Computed values

At the HISS level, O-vacancy defect near the interface of an amorphous SiO2 film on amorphous InGaZnO4 (3.3 Å into the amorphous InGaZnO4 from interface 1) (remark: one site in one model; shallow levels aren't counted; includes a wider rearrangement of the stack; a lower structure may be missing) shows a stable charge with the Fermi level at the VBM of amorphous InGaZnO4 of 2 e and a stable charge with the Fermi level at the CBM of amorphous InGaZnO4 of 0.00 e.